Calculated properties

Calculations on rhombohedral LiCuCl2 (R-3m, #166) (at 3 GPa) with r²SCAN yield a harmonic mean of the directional hole effective masses of 1.784 m_e.
Calculations on orthorhombic Pb2TiHfO6 (Pmm2, #25) (-3% biaxial strain in the (001) plane) with LDA (remark: doubtful) yield a harmonic mean of the directional hole effective masses of 0.442 m_e.
With TPSS, we obtain for ScAlN2 (R-3m) (+1% biaxial strain in the (11-20) plane) a harmonic mean of the directional hole effective masses of 0.467 m_e.
With PBE, we obtain for rhombohedral MgMnTe2 (R3m, #160) (remark: not the ground state) a harmonic mean of the directional hole effective masses of 0.282 m_e and a maximum atom-resolved spin moment of 4.311 μ_B.
Calculations on ScGa2AlN4 (P-42m) with PBEsol yield a harmonic mean of the directional hole effective masses of 1.657 m_e.
Calculations on trigonal W4S5Se3 (P3m1, #156) (-1% biaxial strain in the (0001) plane) with GFN1-xTB (tight binding) yield a harmonic mean of the directional hole effective masses of 0.820 m_e, an E(ε) − E(0) of 2.547 meV atom⁻¹ and an average in-plane stress (σxx + σyy)/2 (tensile > 0) of -2.335 GPa.
With revPBE, we obtain for orthorhombic Li4Cl3Br (Cmmm, #65) a harmonic mean of the directional hole effective masses of 0.982 m_e, a Hill-averaged shear modulus GH of 15.50 GPa and a Young's modulus (Voigt–Reuss–Hill average) of 38.78 GPa.
With LDA, we obtain for trigonal La2O2Se (P-3m1, #164) (+1% biaxial strain in the (10-10) plane) a harmonic mean of the directional hole effective masses of 0.911 m_e.
Calculations on monoclinic ZnCdSi2O6 (Cm, #8) (-0.75% biaxial strain in the (010) plane) with PBE+D3 (remark: doubtful) yield a harmonic mean of the directional hole effective masses of 0.879 m_e.
With AM05, we obtain for rorisite (CaFCl) (P4/nmm) (+1.2% biaxial strain in the (100) plane) (remark: doubtful) a harmonic mean of the directional hole effective masses of 1.545 m_e.
Calculations on tetragonal KLiSnN2 (P-4m2, #115) with PBEsol yield a harmonic mean of the directional hole effective masses of 1.844 m_e.
Calculations on monoclinic Ge2COS (Cc, #9) (+1.5% biaxial strain in the (001) plane) with PBEsol yield a harmonic mean of the directional hole effective masses of 1.589 m_e.
With GLLB-SC, we obtain for ZrSi2O6 (C222) (remark: doubtful) a harmonic mean of the directional hole effective masses of 2.304 m_e.
With LDA, we obtain for rhombohedral GaBP2 (R3m, #160) a harmonic mean of the directional hole effective masses of 0.256 m_e.
Calculations on monoclinic Li4GeCO6 (C2, #5) (at 16 GPa) with PBEsol yield a harmonic mean of the directional hole effective masses of 1.536 m_e.
With PBEsol, we obtain for Sr2HfTiO6 (P4/mmm) (remark: doubtful) a harmonic mean of the directional hole effective masses of 1.256 m_e.
With PBEsol, we obtain for orthorhombic BaPbZrSnO6 (Pmmm, #47) (remark: doubtful) a harmonic mean of the directional hole effective masses of 1.496 m_e.
With WC, we obtain for Sc3Ga2N5 (R-3m) (on the lattice of Sc3In2N5) a harmonic mean of the directional hole effective masses of 0.541 m_e.
With LDA, we obtain for MgSiN2 (P3m1) (remark: doubtful) a harmonic mean of the directional hole effective masses of 0.984 m_e.
With PBEsol, we obtain for tetragonal Ca2HfPbO6 (P4/mmm, #123) (remark: doubtful) a harmonic mean of the directional hole effective masses of 0.604 m_e.
With PBE, we obtain for orthorhombic Ca2TiSnO6 (Pmm2, #25) (remark: doubtful) a harmonic mean of the directional hole effective masses of 1.661 m_e.
With PBE+SOC, we obtain for PbSiO3 (Pm-3m) (-1.6% biaxial strain in the (111) plane) a harmonic mean of the directional hole effective masses of 0.465 m_e.
With PBE+U, we obtain for monoclinic HfZrO4 (Pc, #7) (remark: doubtful) a harmonic mean of the directional hole effective masses of 2.422 m_e.
With PBE, we obtain for Mg2CdZn3O6 (P3m1) (+2% biaxial strain in the (11-20) plane) (remark: doubtful) a harmonic mean of the directional hole effective masses of 1.147 m_e.